First-principles data

Q: What does r²SCAN give for an H atom (neighbours In at 1.92 Å (which has 5 O), In at 1.94 Å (5 O), In at 2.43 Å (6 O); nearest O at 2.44 and 2.58 Å) at interstitial H (charge -1; as H on metal; nearest metals In at 1.9 Å, In at 1.9 Å, In at 2.4 Å, In at 3.1 Å and In at 3.2 Å) in a-InGaO (In:Ga = 3:1) (remark: such values missed their lab check, which had only other elements; a learned potential made the glass; usually not the lowest form at this charge)?
A: The quadrupolar coupling C_Q(²H) is 0.049 MHz and the η (EFG) is 0.41.

Task: estimate the optB88-vdW//rev-vdW-DF2 result for CH3Cl* dissociation to CH3* + Cl* on the RuAl(110) surface exposing both Al and Ru (remark: the same calculation in rev-vdW-DF2 missed its lab check).
Answer: activation barrier relative to the adsorbed reactant 0.76 eV and apparent activation energy relative to the gas-phase reactant 0.06 eV

Q: What does r²SCAN give for an Al vacancy near the interface of a Si3N4 layer on the polar faces of Al0.25Ga0.75N (3.2 Å into the Al0.25Ga0.75N from interface 1, the metal face, (0001), of Al0.25Ga0.75N against Si3N4, at a site bonded to 4 N, Fermi level at the VBM of Al0.25Ga0.75N, against fcc Al) (remark: one site in one model; not checked against measurements)?
A: The E^f (q = 0) is 9.04 eV.

Task: estimate the LC-ωPBE-D3(BJ)/SMD//B3LYP-D4 result for HCl-mediated Ge–O bond scission in the GeO model cluster Ge(OH)-OGeOH in water (3 additional explicit water molecules, 1 M preassociated etchant, associative pathway) (remark: this method missed its lab check; the change with temperature is unreliable).
Answer: log10 of the per-bond transition state theory rate in s⁻¹ at 80 °C with 1 M preformed etchant complex 8.9